Calculated properties

When the C(As)-Ga(As) complex in cubic gallium arsenide (charge 0, spin 1/2, about Cs symmetry, nucleus: As with 4 Ga at 2.45 to 2.47 Å, 4.02 Å from the atom with the most spin, mean of 2 alike) is calculated with PBEsol on HSE06 geometries (remark: probably depends on the cell's size; the isotropic part lacks core polarization; in a test radical the isotropic part was over 25% off the all-electron value), the Fermi contact hyperfine constant of ⁷⁵As is 26.8 MHz and the b(⁷⁵As) (anisotropic hf term, A∥ = a + 2b) is 21.7 MHz.